clean Ir(111), surface Ir atom (bonded to 9 Ir, and to Ga of the adsorbate; level with the adsorbate-free surface's top heavy atom; one of 3 alike) beside the adsorbed product of the step GaMe3 → GaMe2* + Me*, coverage = 0.98/nm2
functional: RPBE ΔSCF on r²SCAN+rVV10 geometries
remark: its lab check passed, but had no case like this; the product may have lower forms
Fermi-referenced Ir 4f7/2 XPS binding energy calibrated to a single measured peak: 60.34 eV
Ir 4f7/2 core-level shift with respect to the substrate line: -0.47 eV